First-principles data

Task: estimate the HSE06 result for K2TaNbO6 (Amm2, No. 38) (biaxially strained by +0.75% in the (001) plane).
Answer: calculated energy band gap 3.0 eV
Experimentally, unstrained KTa0.5Nb0.5O3 (alloy) has a band gap of 3.6 eV.